Relaxed structures from a DFT study of these cases:
- cleavage on the (111) plane of ZnTe (F-43m)
- the (111) surface of ZnTe (F-43m)

They can include metastable forms, forms that only their symmetry keeps from distorting, and reference structures, such as a clean host or a free molecule. Many lattices were held, and may come from another functional. Learned potentials proposed many of the starting structures, and made any amorphous part.

A slab (6 Te and 6 Zn atoms), relaxed in r2SCAN with the first 4 atoms held:
12
Lattice="4.3247 0 0 2.1623 3.7453 0 0 0 31" pbc="T T F"
Te 4.325 2.497 13.312
Zn 0 0 14.195
Te 0 0 16.843
Zn 2.162 1.248 17.726
Te 0 0 6.139
Zn 2.162 1.248 7.035
Te 2.162 1.248 9.77
Zn 4.325 2.497 10.585
Te 2.162 1.248 20.444
Zn 4.325 2.497 21.252
Te 4.325 2.497 24.024
Zn 0 0 24.597

A slab (6 Te and 6 Zn atoms), relaxed in r2SCAN with the first 4 atoms held:
12
Lattice="4.3247 0 0 2.1623 3.7453 0 0 0 31" pbc="T T F"
Te 4.326 2.495 13.312
Zn 2.163 3.743 14.195
Te 2.163 3.743 16.843
Zn 2.163 1.247 17.726
Te 6.484 3.743 6.148
Zn 2.159 1.246 7.038
Te 2.16 1.245 9.77
Zn 4.322 2.493 10.59
Te 2.172 1.241 20.438
Zn 4.331 2.49 21.297
Zn 2.223 3.732 23.417
Te 4.385 2.484 24.08

A slab (24 Te and 24 Zn atoms), relaxed in r2SCAN with the first 16 atoms held:
48
Lattice="8.6493 0 0 4.3247 7.4905 0 0 0 31" pbc="T T F"
Te 4.326 2.495 13.312
Te 8.65 2.495 13.312
Te 6.488 6.24 13.312
Te 10.813 6.24 13.312
Zn 2.163 3.743 14.195
Zn 6.488 3.743 14.195
Zn 4.326 7.489 14.195
Zn 8.65 7.489 14.195
Te 2.163 3.743 16.843
Te 6.488 3.743 16.843
Te 4.326 7.489 16.843
Te 8.65 7.489 16.843
Zn 2.163 1.247 17.726
Zn 6.488 1.247 17.726
Zn 4.326 4.992 17.726
Zn 8.65 4.992 17.726
Te 0.012 0.004 6.093
Te 4.337 0.004 6.093
Te 2.174 3.75 6.093
Te 6.499 3.75 6.093
Zn 2.176 1.254 7.039
Zn 6.5 1.254 7.039
Zn 4.338 4.999 7.039
Zn 8.663 4.999 7.039
Te 2.176 1.254 9.755
Te 6.5 1.254 9.755
Te 4.338 4.999 9.755
Te 8.663 4.999 9.755
Zn 4.339 2.503 10.591
Zn 8.663 2.503 10.591
Zn 6.501 6.248 10.591
Zn 10.826 6.248 10.591
Te 2.171 1.251 20.439
Te 6.496 1.251 20.439
Te 4.334 4.996 20.439
Te 8.658 4.996 20.439
Zn 4.336 2.501 21.288
Zn 8.66 2.501 21.288
Zn 6.498 6.246 21.288
Zn 10.823 6.246 21.288
Zn 6.479 3.738 23.394
Zn 10.804 3.738 23.394
Zn 8.641 7.483 23.394
Zn 12.966 7.483 23.394
Te 4.316 2.49 24.07
Te 8.641 2.49 24.07
Te 6.479 6.235 24.07
Te 10.803 6.235 24.07

A slab (24 Te and 24 Zn atoms), relaxed in r2SCAN with the first 8 atoms held:
48
Lattice="8.6493 0 0 4.3247 7.4905 0 0 0 34.6" pbc="T T F"
Te 0 0 16.843
Te 4.325 0 16.843
Te 2.162 3.745 16.843
Te 6.487 3.745 16.843
Zn 2.162 1.248 17.726
Zn 6.487 1.248 17.726
Zn 4.325 4.994 17.726
Zn 8.649 4.994 17.726
Te 3.884 5.253 7.297
Zn 10.518 6.414 8.283
Te 2.18 1.245 9.393
Te 6.478 1.177 9.699
Te 8.709 5.043 9.7
Te 4.378 4.969 10.007
Zn 8.802 2.413 10.496
Zn 4.22 2.294 10.592
Zn 6.614 6.445 10.591
Zn 10.771 6.27 10.958
Te 8.638 2.506 13.2
Te 4.318 2.495 13.267
Te 6.491 6.253 13.265
Te 10.819 6.244 13.5
Zn 4.285 0.027 14.209
Zn 0.051 0.055 14.193
Zn 2.14 3.684 14.19
Zn 6.492 3.746 14.172
Te 2.164 1.238 20.374
Te 6.49 1.227 20.359
Te 4.344 4.969 20.377
Te 8.624 5.026 20.387
Zn 8.648 2.504 21.169
Zn 10.834 6.216 21.234
Zn 4.331 2.469 21.259
Zn 6.453 6.261 21.346
Te 8.642 2.616 23.815
Te 4.352 2.427 23.892
Te 10.857 6.225 23.889
Te 6.404 6.29 24.016
Zn 2.225 3.716 24.831
Zn 8.62 0.162 24.879
Zn 6.442 3.762 24.88
Zn 8.656 7.397 24.863
Zn 7.031 0.092 26.835
Zn 8.642 1.945 26.907
Zn 4.38 2.095 27.442
Te 2.113 3.342 27.44
Te 6.553 3.526 27.492
Te 8.959 7.03 27.481

A slab (24 Te and 24 Zn atoms), relaxed in r2SCAN with the first 16 atoms held:
48
Lattice="8.6493 0 0 4.3247 7.4905 0 0 0 31" pbc="T T F"
Te 4.325 2.497 13.312
Te 8.65 2.497 13.312
Te 6.488 6.242 13.312
Te 10.812 6.242 13.312
Zn 0.001 0 14.195
Zn 4.325 0 14.195
Zn 2.163 3.745 14.195
Zn 6.488 3.745 14.195
Te 0.001 0 16.843
Te 4.325 0 16.843
Te 2.163 3.745 16.843
Te 6.488 3.745 16.843
Zn 2.163 1.248 17.726
Zn 6.488 1.248 17.726
Zn 4.325 4.994 17.726
Zn 8.65 4.994 17.726
Te 2.163 3.738 6.133
Te 6.488 3.738 6.133
Te 4.325 7.483 6.131
Te 8.65 7.483 6.133
Zn 2.162 1.24 7.088
Zn 6.488 1.24 7.088
Zn 4.325 4.987 7.089
Zn 8.65 4.985 7.088
Te 2.163 1.239 9.772
Te 6.488 1.239 9.772
Te 4.325 4.984 9.773
Te 8.65 4.985 9.772
Zn 4.325 2.487 10.645
Zn 8.65 2.488 10.646
Zn 6.487 6.233 10.644
Zn 10.813 6.233 10.644
Te 4.325 5.102 20.286
Te 2.251 1.271 20.433
Te 6.4 1.271 20.433
Te 8.65 4.922 20.411
Zn 8.65 2.358 21.245
Zn 6.497 6.239 21.249
Zn 10.803 6.239 21.249
Zn 4.325 2.699 21.427
Zn 4.325 3.519 23.674
Te 6.327 5.793 23.92
Te 10.973 5.793 23.92
Te 8.65 2.093 24.02
Zn 8.65 4.724 24.048
Zn 2.32 0.803 24.581
Zn 6.331 0.803 24.581
Te 4.325 1.887 25.816

A slab (24 Te and 24 Zn atoms), relaxed in r2SCAN with the first 12 atoms held:
48
Lattice="8.6493 0 0 4.3247 7.4905 0 0 0 33.7" pbc="T T F"
Te 0 0 15.96
Te 4.325 0 15.96
Te 2.163 3.745 15.96
Te 6.487 3.745 15.96
Zn 2.163 1.248 16.843
Zn 6.487 1.248 16.843
Zn 4.325 4.994 16.843
Zn 8.649 4.994 16.843
Te 2.163 1.248 19.491
Te 6.487 1.248 19.491
Te 4.325 4.994 19.491
Te 8.649 4.994 19.491
Te 6.495 1.257 8.566
Te 2.171 1.193 8.725
Te 4.379 5.032 8.723
Te 8.604 5.03 8.723
Zn 2.168 3.749 9.269
Zn 4.493 2.405 9.725
Zn 8.494 2.411 9.727
Zn 10.817 6.441 9.725
Zn 6.492 6.243 9.968
Te 4.335 2.499 12.392
Te 8.649 2.497 12.393
Te 10.817 6.253 12.392
Te 6.491 6.248 12.541
Zn 4.36 0.022 13.318
Zn 8.622 0.021 13.319
Zn 2.166 3.749 13.299
Zn 6.492 3.715 13.317
Zn 4.326 2.497 20.37
Zn 8.648 2.497 20.371
Zn 6.488 6.241 20.371
Zn 10.813 6.243 20.397
Te 4.315 2.488 23.01
Te 8.65 2.488 23.012
Te 6.483 6.242 23.012
Te 10.809 6.233 23.05
Zn 6.483 3.739 23.871
Zn 0.007 0.001 23.952
Zn 4.31 0.001 23.95
Zn 2.158 3.722 23.952
Te 0.183 0.091 26.607
Te 4.126 0.09 26.605
Zn 6.479 1.047 26.635
Te 2.154 3.508 26.605
Te 6.478 3.725 26.558
Zn 4.162 5.063 26.632
Zn 8.793 5.061 26.63
